Ga5As4Sb [Cm]; PBE+D3; calculated band gap 0.0 eV
Ga₄TeSeS₂ [Fmm2]; AM05 (remark: doubtful: the gap is so narrow that the bands may be crossed or inverted); calculated band gap 0.0 eV